First-principles data

self-trapped-hole peroxide state (q = +2) in a-In-Ga-Zn-O with In:Ga:Zn = 5:1:3 by DD-PBE0 (remark: a learned potential made the glass; not checked against measurements, and a related check on crystals missed) → standard deviation of the (+2/0) charge transition level across sites at the top of the valence band 0.13 eV, σ[ε(+2/0) − Ev] across sites at the VBM 0.16 eV
self-trapped-hole peroxide state (q = +2) in a-In-Ga-Zn-O with In:Ga:Zn = 3:1:2 by DFT-HSE06 (remark: a learned potential made the glass; not checked against measurements, and a related check on crystals missed) → standard deviation of the (+2/0) charge transition level across sites at the top of the valence band 0.15 eV, σ[ε(+2/0) − Ev] across sites at the VBM 0.11 eV
peroxide-type STH defect (q = +2) in a-InGaZnO₄ (270 K/ps quench) by HISS (remark: a learned potential made the glass; not checked against measurements, and a related check on crystals missed) → standard deviation of the (+2/0) charge transition level across sites at the top of the valence band 0.07 eV, σ[ε(+2/0) − Ev] across sites at the VBM 0.15 eV
self-trapped-hole peroxide state (q = +2) in a-In-Ga-Zn-O with In:Ga:Zn = 5:1:6 by DD-PBE0 (remark: a learned potential made the glass; not checked against measurements, and a related check on crystals missed) → standard deviation of the (+2/0) charge transition level across sites at the top of the valence band 0.13 eV, σ[ε(+2/0) − Ev] across sites at the VBM 0.11 eV